1. V$_{3}$Ru (#71): GGA-PBEsol E$_{form}$ -0.30 eV atom⁻¹